DFT (PBEsol) gives orthorhombic ruthenium copper platinum oxide (Ru2CuPtO8) [Immm] (-1.5% biaxial strain in the (100) plane) a lowest ω_opt(Γ) (< 0 if imaginary) of 36.57 cm-1.

DFT (PBEsol) predicts that tetragonal TaIr2Cu intermetallic [I4/mmm] (+1.6% biaxial strain in the (001) plane, other dimensions held) has a lowest ω_opt(Γ) (< 0 if imaginary) of 126.3 cm-1.

DFT (PBEsol) predicts that tetragonal La2Pd2PBiO2 [P4mm] has a lowest ω_opt(Γ) (< 0 if imaginary) of 45.68 cm-1.

DFT (PBEsol) predicts that Cs2ZrBr5I [I4mm] (+1.6% biaxial strain in the (100) plane) has a lowest ω_opt(Γ) (< 0 if imaginary) of 16.34 cm-1, a direction-averaged optical dielectric constant of 3.689 and an isotropically averaged refractive index n(λ → ∞) of 1.921.

optB88-vdW gives tetragonal thallium cadmium zinc fluoride (Tl2CdZnF6) [P4/mmm] a lowest ω_opt(Γ) (< 0 if imaginary) of -27.00 cm-1.

PET-MAD-S 1.6 (machine-learned potential) predicts that orthorhombic IrSbSe [Pmn2_1] has a lowest ω_opt(Γ) (< 0 if imaginary) of 96.20 cm-1.

DFT (PBEsol) gives tetragonal HfNbMo2 intermetallic [P4/mmm] a lowest ω_opt(Γ) (< 0 if imaginary) of 106.2 cm-1, a phonon-induced electrical resistivity parallel to the basal plane at room temperature of 11.91 μΩ·cm, a phonon-limited electrical resistivity ρ_c at room temperature of 12.05 μΩ·cm, a λ_ep of 0.619 and an electronic mean free path at room temperature of 5.634 nm.

rVV10 gives Hf2PtS2Se4 [P3m1] a lowest ω_opt(Γ) (< 0 if imaginary) of 20.08 cm-1.

HSE06 hybrid DFT gives tetragonal yttrium lithium fluoride (YLi5F8) [I-4m2] a lowest ω_opt(Γ) (< 0 if imaginary) of 34.41 cm-1.

GFN1-xTB (tight binding) predicts that trigonal ordered In0.5Ga0.5N [P3m1] has a lowest ω_opt(Γ) (< 0 if imaginary) of 78.70 cm-1.

HSE06 hybrid DFT predicts that Pb3Hf2O7 [I4/mmm] has a lowest ω_opt(Γ) (< 0 if imaginary) of -104.4 cm-1.

rVV10 gives trigonal Sn2TiS2Se4 [P-3m1] (+3% biaxial strain in the (0001) plane) a lowest ω_opt(Γ) (< 0 if imaginary) of -141.4 cm-1.

rVV10 gives trigonal ordered TiS0.25Te1.75 [P3m1] a lowest ω_opt(Γ) (< 0 if imaginary) of 11.60 cm-1.

r2SCAN+D3(BJ) predicts that trigonal Sn3Se4Te2 [P-3m1] has a lowest ω_opt(Γ) (< 0 if imaginary) of 17.01 cm-1.

r2SCAN meta-GGA gives orthorhombic zirconium vanadium nitride (Zr2VN3) [Immm] a lowest ω_opt(Γ) (< 0 if imaginary) of 161.1 cm-1.

SevenNet-l3i5 (machine-learned potential) predicts that tetragonal NaRb2TeF [P4/mmm] has a lowest ω_opt(Γ) (< 0 if imaginary) of -65.26 cm-1.

SevenNet-0 (machine-learned potential) predicts that monoclinic YSc3Al4Sn4 intermetallic [Cm] has a lowest ω_opt(Γ) (< 0 if imaginary) of 59.20 cm-1.

DFT (PBEsol) predicts that orthorhombic cesium oxide (CsO) [Cmce] (+2.25% uniaxial strain along [010]) has a lowest ω_opt(Γ) (< 0 if imaginary) of 34.61 cm-1, a direction-averaged optical dielectric constant of 3.370 and an isotropically averaged refractive index n(λ → ∞) of 1.836.

Stillinger-Weber (force field) predicts that trigonal ordered Zn0.5Hg0.5Se [P3m1] has a lowest ω_opt(Γ) (< 0 if imaginary) of 34.90 cm-1.

DFT (PBEsol) gives hexagonal LaZnPb intermetallic [P6_3mc] a lowest ω_opt(Γ) (< 0 if imaginary) of -48.70 cm-1.

rVV10 predicts that vulcanite CuTe [Pmmn] has a lowest ω_opt(Γ) (< 0 if imaginary) of 64.19 cm-1.

vdW-DF3-opt1 gives orthorhombic In2AlBAs4 [Amm2] a lowest ω_opt(Γ) (< 0 if imaginary) of 42.90 cm-1.

r2SCAN meta-GGA predicts that rhombohedral magnesium copper selenide (MgCu2Se2) [R-3m] has a lowest ω_opt(Γ) (< 0 if imaginary) of 67.81 cm-1.

SevenNet-l3i5 (machine-learned potential) predicts that rhombohedral bismuth antimonide (BiSb3) [R-3m] has a lowest ω_opt(Γ) (< 0 if imaginary) of 35.31 cm-1.